Calculated properties

| crystal | space group | case | functional | ΔEf [eV per atom] |
|---|---|---|---|---|
| cubic perovskite CoO3Sr | Pm-3m | - | r2SCAN meta-GGA | -1.94 |
| monoclinic FeGePdS4Sn | Pc | - | r2SCAN+rVV10 | -0.46 |
| tetragonal B9Nb4SiV12 | P4/mcc | - | r2SCAN meta-GGA | -0.71 |
| Mn2GaB2 | Cmmm | - | r2SCAN meta-GGA | -0.29 |
| Pb3Yb2SnTe6 | P3m1 | - | r2SCAN+rVV10 | -0.88 |
| cubic Hf3Pd4Sn4V | P-43m | - | r2SCAN meta-GGA | -0.61 |
| trigonal Cr5Sn | P-3m1 | - | DFT (PBEsol) | 0.20 |
| HfMnGe | P-62m | - | r2SCAN meta-GGA | -0.63 |
| triclinic ordered Sn0.75Si0.25 | P-1 | non-spin-polarized | r2SCAN meta-GGA | 0.06 |
| monoclinic HfO7Ta2 | C2/c | - | r2SCAN+rVV10 | -3.29 |
| Ag2Zn2O5 | Pna21 | - | r2SCAN+rVV10 | -0.76 |
| trigonal Al2GeSb2 | P3m1 | - | r2SCAN+rVV10 | -0.16 |
| monoclinic As3Au3CuNb | C2/m | - | r2SCAN+rVV10 | -0.20 |
| murdochite (Cu6O8Pb) | - | - | r2SCAN+U+rVV10 | -0.82 |
| Si2O3S | Cmcm | - | r2SCAN+rVV10 | -2.40 |
| monoclinic As4Cu3W | Cm | - | r2SCAN+rVV10 | 0.01 |